Calculated properties

compound & space group & system & method & result \\
\hline
monoclinic CsAsH & C2/m & (010) surface, thickness t = 8.5 Å & r2SCAN & theoretical band gap 0.41 eV \\
hexagonal Fe$_3$LaGe$_2$ & P6$_3$/mmc & neutral N interstitial, 36-atom cell, chemical potentials of the pure elements & SevenNet-0 (machine-learned potential) & defect formation energy -0.54 eV \\
KCa2O6I & R3 & - & DD-r2SCANH & theoretical widest gap near the Fermi level 6.415 eV; theoretical gap between filled and empty levels 6.415 eV \\
tetragonal Cu$_4$LuY$_3$C$_4$ & I-42m & - & LDA+SOC & theoretical band gap 0.00 eV \\